step in which adsorbed CH<sub>3</sub>CCH<sub>2</sub> and adsorbed O react to give adsorbed CH<sub>3</sub>CCH and adsorbed OH on W(110); r²SCAN+rVV10//rev-vdW-DF2 (remark: not checked against measurements); surface reaction energy ΔE, each adsorbate in its own cell -0.16 eV
Si(100)-(2×1):H with one H on each dimer atom, etch step (*Si)2(*SiH)SiH + H2O2(g) → (*Si)2(*SiH)Si(OH) + H2O(g) (H2O2 replacing H), 1.18 nm² slab cell; rev-vdW-DF2//r²SCAN+rVV10 (remark: not checked against measurements); energy change of reaction, separated reactants to products after desorption -4.02 eV
bare (110) face of molybdenum, reaction OctSH → C8H17S* + H* (by S-H scission; OctSH = 1-octanethiol), in-plane cell area 1.54 nm²; rev-vdW-DF2//r²SCAN+rVV10 (remark: not checked against measurements); reaction energy with the products still adsorbed, referenced to the separated reactants -3.86 eV
the reaction BN* → B* + N* on Ru(0001); rev-vdW-DF2 (remark: not checked against measurements); surface reaction energy ΔE, each adsorbate in its own cell -0.36 eV
reaction MeCpH* → (MeCp)* + H* on Al/Sc-terminated Al3Sc(111), MeCpH: 1-methylcyclopentadiene; rev-vdW-DF2 (remark: not checked against measurements); surface reaction energy ΔE, each adsorbate in its own cell -0.81 eV
step in which adsorbed CH<sub>3</sub>C(CH)O and adsorbed O react to give adsorbed CH<sub>3</sub>C(C)O and adsorbed OH on Rh(111); rev-vdW-DF2 (remark: not checked against measurements); surface reaction energy ΔE, each adsorbate in its own cell 0.28 eV
amorphous HfO2 with 6.7 OH per nm², reaction O-H* + Ru(EtCp)2 → O-Ru(EtCp)* + EtCpH (Ru(EtCp)2 = bis(ethylcyclopentadienyl)ruthenium) at a full inhibitor layer of butylphosphonic acid (bound by BuPO3H2 + OH* → PC4H10O3* + H2O; 3.3 per nm²), less one molecule per cell,, 1.19 nm² cell; r²SCAN+rVV10 (remark: not checked against measurements; one patch of a glass that a learned potential made); reaction energy with the products still adsorbed, referenced to the separated reactants 0.59 eV; ΔE<sub>r</sub> for non-interacting reactants going to non-interacting products 1.23 eV
reaction Al(N(CH3)2)2(acac)* → Al(N(CH3)2)2* + acac* on Al-terminated θ-CuAl2(001), acac: acetylacetonate; r²SCAN+rVV10//rev-vdW-DF2 (remark: this method puts whole depositions too far uphill; the surface itself rearranges); surface reaction energy ΔE, each adsorbate in its own cell 0.18 eV
scission of surface-bound CH<sub>2</sub>CH into surface-bound CH<sub>2</sub> and CH on Ir(211); optB88-vdW//rev-vdW-DF2 (remark: not checked against measurements); surface reaction energy ΔE, each adsorbate in its own cell -0.16 eV
SiO<sub>2</sub>(101) surface (α-cristobalite) bearing 4.9 OH/nm² as single silanols, reaction O-AlMe(OiPr)* → O-AlMe(OH)* + MeCH=CH2 (alkene elimination; following O-H* + AlMe2(OiPr) → O-AlMe(OiPr)* + CH4; the grafted Al is bonded to one O and one OH of the surface), in-plane supercell area 1.63 nm²; r²SCAN+rVV10 (remark: not checked against measurements); reaction energy ΔE<sub>r</sub> to the isolated products 1.50 eV; reaction energy to the separated products at the best site found 0.94 eV; reaction energy with products still adsorbed 0.96 eV; energy needed to release the adsorbed product into the gas phase 0.54 eV
amorphous-phase AlN, reaction Al-N + NH3 → Al-NH2 + H-N of one molecule with one Al-N bond, at one 1.86 Å bond picked for a low product, with the attacked Al bonded to 4 N, and the leaving N to 4 Al at angles of 94°, 101° and 139° to the bond; PBE0-D3(BJ) on r²SCAN+rVV10 geometries (remark: the same calculation in r2SCAN+rVV10 missed its lab check on reaction energies; a learned potential made the glass; other bonds change too; the search is unsure in glasses with a metal; the attacked bond doesn't fully break; includes a lasting rearrangement of the glass); E(product) − E(empty glass) − E(free molecule) -1.07 eV
amorphous Si3N4 with 4.3 NH2 and 4.3 NH per nm², reaction Mo(C6H6)2 → Mo(C6H6)* + C6H6, 1.16 nm² cell; r²SCAN+rVV10 (remark: not checked against measurements; a structure isn't fully relaxed; its edge-sharing tetrahedra may be unusually reactive; one patch of a glass that a learned potential made; the slab has a lower form); reaction energy with the products still adsorbed, referenced to the separated reactants 0.38 eV; ΔE<sub>r</sub> for non-interacting reactants going to non-interacting products 0.90 eV
bare (100) face of TiN, reaction MoCl5 → MoCl4* + Cl* at a full inhibitor layer of ethanol (bound by EtOH → C2H5O* + ½ H2; 6.7 per nm²), in-plane cell area 1.78 nm²; optB88-vdW//r²SCAN+rVV10 (remark: not checked against measurements; a product has no bond to the surface, and might desorb); reaction energy with the products still adsorbed, referenced to the separated reactants -1.41 eV
dissociation of adsorbed CH<sub>3</sub>NC(CH<sub>3</sub>)NC into adsorbed CH<sub>2</sub>NC(CH<sub>3</sub>)NC and H on the Co/Si-terminated CoSi(100) surface; rev-vdW-DF2 (remark: not checked against measurements); surface reaction energy ΔE, each adsorbate in its own cell 0.27 eV
reaction Si2H6* + Cl* → SiH3SiH2* + HCl* on Si-terminated C54-TiSi2(111) precovered with 10.3 Cl per nm², slab cell with a surface area of 1.36 nm²; r²SCAN+rVV10//rev-vdW-DF2 (remark: not checked against measurements; the surface itself rearranges; the layer rearranges into a lower form than its reference; an adsorbed state may be short-lived; it may split as it lands; the layer rearranges into a higher form than its reference, and a lower one may exist; the layer has a lower arrangement that the search missed; may include a further rebuilding of the surface); surface reaction energy ΔE, each adsorbate in its own cell 0.48 eV
the reaction SiIOC(CH3)(CHC(CH3)(O))* → acac* + SiI* on Si-terminated MnP-type RhSi(011) (axes b < a < c), acac: acetylacetonate; RPBE//rev-vdW-DF2 (remark: not checked against measurements); surface reaction energy ΔE, each adsorbate in its own cell 0.78 eV
decomposition of adsorbed SiClN(CH<sub>3</sub>)<sub>2</sub> to adsorbed SiN(CH<sub>3</sub>)<sub>2</sub> and adsorbed Cl on the silicon-terminated (10-11) face of hexagonal MoSi<sub>2</sub>; optB88-vdW//rev-vdW-DF2 (remark: not checked against measurements); surface reaction energy ΔE, each adsorbate in its own cell -0.24 eV
CH<sub>2</sub>C(C)CH_ads → CH<sub>2</sub>CC_ads + CH_ads step on the Ru/Si-terminated surface of CsCl-type RuSi(110); rev-vdW-DF2 (remark: not checked against measurements); surface reaction energy ΔE, each adsorbate in its own cell 0.20 eV